Simulation summary

With r2SCAN+U, we obtain for YCrTeO6 (space group P-31c) a mean free path at which the normalized cumulative κph reaches 0.5 at room temperature in r²SCAN+U BTE calculations of 51.7 nm and a four-phonon scattering fraction for heat-carrying modes at room temperature from the Boltzmann transport equation with r2SCAN+U of 2.5 %.
With r2SCAN+U, we obtain for Sr7Mn4O13 (space group P2_1/c) a mean free path at which the normalized cumulative κph reaches 0.5 at room temperature in r²SCAN+U BTE calculations of 19.0 nm and a four-phonon scattering fraction for heat-carrying modes at room temperature from the Boltzmann transport equation with r2SCAN+U of 8.2 %.
With r2SCAN+U, we obtain for Mg30FeVO32 (space group P4/mmm) a mean free path at which the normalized cumulative κph reaches 0.5 at room temperature in r²SCAN+U BTE calculations of 171.5 nm and a four-phonon scattering fraction for heat-carrying modes at room temperature from the Boltzmann transport equation with r2SCAN+U of 3.6 %.
Calculations on CuTi2O5 (space group C2/c) with r2SCAN+U yield a mean free path at which the normalized cumulative κph reaches 0.5 at room temperature in r²SCAN+U BTE calculations of 17.3 nm, a four-phonon scattering fraction for heat-carrying modes at room temperature from the Boltzmann transport equation with r2SCAN+U of 7.6 % and a κL/CLTE ratio at room temperature calculated with r2SCAN+U of 0.79 MW/m.
Calculations on ilmenite nickel(II) titanate (space group R-3) with r2SCAN+U yield a mean free path at which the normalized cumulative κph reaches 0.5 at room temperature in r²SCAN+U BTE calculations of 65.8 nm, a four-phonon scattering fraction for heat-carrying modes at room temperature from the Boltzmann transport equation with r2SCAN+U of 4.0 % and a gain in phonon thermal conductivity at room temperature with a single isotope per element (r2SCAN with a Hubbard U) of 1.0 %.
With r2SCAN+U, we obtain for Y3VO6 (space group R-3) a mean free path at which the normalized cumulative κph reaches 0.5 at room temperature in r²SCAN+U BTE calculations of 24.3 nm and a four-phonon scattering fraction for heat-carrying modes at room temperature from the Boltzmann transport equation with r2SCAN+U of 2.6 %.
With r2SCAN+U, we obtain for MnAl2O4 (space group P4122) a mean free path at which the normalized cumulative κph reaches 0.5 at room temperature in r²SCAN+U BTE calculations of 176.4 nm and a four-phonon scattering fraction for heat-carrying modes at room temperature from the Boltzmann transport equation with r2SCAN+U of 3.0 %.
Calculations on Mg15CoO16 (space group P4/mmm) with r2SCAN+U yield a mean free path at which the normalized cumulative κph reaches 0.5 at room temperature in r²SCAN+U BTE calculations of 185.0 nm and a gain in phonon thermal conductivity at room temperature with a single isotope per element (r2SCAN with a Hubbard U) of 5.2 %.
Calculations on WSi2O6 (space group C2/c) with r2SCAN+U yield a mean free path at which the normalized cumulative κph reaches 0.5 at room temperature in r²SCAN+U BTE calculations of 17.0 nm, a four-phonon scattering fraction for heat-carrying modes at room temperature from the Boltzmann transport equation with r2SCAN+U of 14.0 % and a proportion of r2SCAN+U κ_lat remaining with grain-boundary scattering in 50 nm grains at room temperature of 68 %.
Calculations on NiSn(BO3)2 (space group R-3) with r2SCAN+U yield a mean free path at which the normalized cumulative κph reaches 0.5 at room temperature in r²SCAN+U BTE calculations of 66.3 nm, a four-phonon scattering fraction for heat-carrying modes at room temperature from the Boltzmann transport equation with r2SCAN+U of 3.3 % and a gain in phonon thermal conductivity at room temperature with a single isotope per element (r2SCAN with a Hubbard U) of 4.3 %.
With r2SCAN+U, we obtain for FeB4O7 (space group Cmcm) a mean free path at which the normalized cumulative κph reaches 0.5 at room temperature in r²SCAN+U BTE calculations of 29.2 nm and a four-phonon scattering fraction for heat-carrying modes at room temperature from the Boltzmann transport equation with r2SCAN+U of 5.9 %.
With r2SCAN+U, we obtain for MgNiMnF6 (space group P2_1/c) a mean free path at which the normalized cumulative κph reaches 0.5 at room temperature in r²SCAN+U BTE calculations of 28.0 nm and a four-phonon scattering fraction for heat-carrying modes at room temperature from the Boltzmann transport equation with r2SCAN+U of 6.1 %.
With r2SCAN+U, we obtain for Na4NpO5 (space group I4/m) a mean free path at which the normalized cumulative κph reaches 0.5 at room temperature in r²SCAN+U BTE calculations of 52.2 nm and a four-phonon scattering fraction for heat-carrying modes at room temperature from the Boltzmann transport equation with r2SCAN+U of 14.0 %.
Calculations on Cu3O2(BO3) (space group P2_1/c) with r2SCAN+U yield a mean free path at which the normalized cumulative κph reaches 0.5 at room temperature in r²SCAN+U BTE calculations of 20.8 nm and a four-phonon scattering fraction for heat-carrying modes at room temperature from the Boltzmann transport equation with r2SCAN+U of 11.1 %.
Calculations on BiNiO4 (space group I4_1md) with r2SCAN+U yield a mean free path at which the normalized cumulative κph reaches 0.5 at room temperature in r²SCAN+U BTE calculations of 35.9 nm and a four-phonon scattering fraction for heat-carrying modes at room temperature from the Boltzmann transport equation with r2SCAN+U of 6.0 %.
With r2SCAN+U, we obtain for V2SiO4 (space group Pmma) a mean free path at which the normalized cumulative κph reaches 0.5 at room temperature in r²SCAN+U BTE calculations of 104.8 nm and a four-phonon scattering fraction for heat-carrying modes at room temperature from the Boltzmann transport equation with r2SCAN+U of 6.4 %.
With r2SCAN+U, we obtain for NiTaO4 (space group I4_1md) a mean free path at which the normalized cumulative κph reaches 0.5 at room temperature in r²SCAN+U BTE calculations of 46.8 nm and a four-phonon scattering fraction for heat-carrying modes at room temperature from the Boltzmann transport equation with r2SCAN+U of 5.4 %.
With r2SCAN+U, we obtain for CaFeF5 (space group P2_1/c) a mean free path at which the normalized cumulative κph reaches 0.5 at room temperature in r²SCAN+U BTE calculations of 6.7 nm and a four-phonon scattering fraction for heat-carrying modes at room temperature from the Boltzmann transport equation with r2SCAN+U of 26.0 %.
With r2SCAN+U, we obtain for MoBO3 (space group C2/c) a mean free path at which the normalized cumulative κph reaches 0.5 at room temperature in r²SCAN+U BTE calculations of 165.9 nm and a four-phonon scattering fraction for heat-carrying modes at room temperature from the Boltzmann transport equation with r2SCAN+U of 2.0 %.
With r2SCAN+U, we obtain for SrCu2O3 (space group Cmmm) a mean free path at which the normalized cumulative κph reaches 0.5 at room temperature in r²SCAN+U BTE calculations of 18.8 nm and a four-phonon scattering fraction for heat-carrying modes at room temperature from the Boltzmann transport equation with r2SCAN+U of 6.0 %.
Calculations on Fe2Cr3O12 (space group Pbcn) with r2SCAN+U yield a mean free path at which the normalized cumulative κph reaches 0.5 at room temperature in r²SCAN+U BTE calculations of 37.8 nm and a four-phonon scattering fraction for heat-carrying modes at room temperature from the Boltzmann transport equation with r2SCAN+U of 7.0 %.
Calculations on NaFePtO4 (space group Pmc2_1) with r2SCAN+U yield a mean free path at which the normalized cumulative κph reaches 0.5 at room temperature in r²SCAN+U BTE calculations of 36.1 nm and a four-phonon scattering fraction for heat-carrying modes at room temperature from the Boltzmann transport equation with r2SCAN+U of 6.3 %.
With r2SCAN+U, we obtain for Ca2V3O8 (space group C2/m) a mean free path at which the normalized cumulative κph reaches 0.5 at room temperature in r²SCAN+U BTE calculations of 31.5 nm and a four-phonon scattering fraction for heat-carrying modes at room temperature from the Boltzmann transport equation with r2SCAN+U of 4.9 %.
Calculations on TbBiV2W2O12 (space group P2_1) with r2SCAN+U yield a mean free path at which the normalized cumulative κph reaches 0.5 at room temperature in r²SCAN+U BTE calculations of 29.6 nm and a four-phonon scattering fraction for heat-carrying modes at room temperature from the Boltzmann transport equation with r2SCAN+U of 5.5 %.
Calculations on Ga4V2O9 (space group P-3c1) with r2SCAN+U yield a mean free path at which the normalized cumulative κph reaches 0.5 at room temperature in r²SCAN+U BTE calculations of 22.0 nm and a four-phonon scattering fraction for heat-carrying modes at room temperature from the Boltzmann transport equation with r2SCAN+U of 5.1 %.
Calculations on Mg2CrTa2O8 (space group P-1) with r2SCAN+U yield a mean free path at which the normalized cumulative κph reaches 0.5 at room temperature in r²SCAN+U BTE calculations of 30.6 nm and a four-phonon scattering fraction for heat-carrying modes at room temperature from the Boltzmann transport equation with r2SCAN+U of 5.7 %.
Calculations on monoclinic CuO (space group C2/c) with r2SCAN+U yield a mean free path at which the normalized cumulative κph reaches 0.5 at room temperature in r²SCAN+U BTE calculations of 70.0 nm, a four-phonon scattering fraction for heat-carrying modes at room temperature from the Boltzmann transport equation with r2SCAN+U of 7.5 % and a gain in phonon thermal conductivity at room temperature with a single isotope per element (r2SCAN with a Hubbard U) of 2.8 %.
Calculations on Mg30NiCrO32 (space group P4/mmm) with r2SCAN+U yield a mean free path at which the normalized cumulative κph reaches 0.5 at room temperature in r²SCAN+U BTE calculations of 436.4 nm, a four-phonon scattering fraction for heat-carrying modes at room temperature from the Boltzmann transport equation with r2SCAN+U of 3.2 % and a gain in phonon thermal conductivity at room temperature with a single isotope per element (r2SCAN with a Hubbard U) of 3.1 %.
With r2SCAN+U, we obtain for Cr2TiV2O10 (space group Pc) a mean free path at which the normalized cumulative κph reaches 0.5 at room temperature in r²SCAN+U BTE calculations of 51.3 nm and a four-phonon scattering fraction for heat-carrying modes at room temperature from the Boltzmann transport equation with r2SCAN+U of 4.9 %.
With r2SCAN+U, we obtain for MgMnF4 (space group P2_1/c) a mean free path at which the normalized cumulative κph reaches 0.5 at room temperature in r²SCAN+U BTE calculations of 14.3 nm and a four-phonon scattering fraction for heat-carrying modes at room temperature from the Boltzmann transport equation with r2SCAN+U of 10.4 %.
With r2SCAN+U, we obtain for Sr2Y4Cu2Fe2O13 (space group C2/c) a mean free path at which the normalized cumulative κph reaches 0.5 at room temperature in r²SCAN+U BTE calculations of 31.5 nm and a four-phonon scattering fraction for heat-carrying modes at room temperature from the Boltzmann transport equation with r2SCAN+U of 6.7 %.
With r2SCAN+U, we obtain for RbCrTiV2O8 (space group P-1) a mean free path at which the normalized cumulative κph reaches 0.5 at room temperature in r²SCAN+U BTE calculations of 12.5 nm and a four-phonon scattering fraction for heat-carrying modes at room temperature from the Boltzmann transport equation with r2SCAN+U of 8.2 %.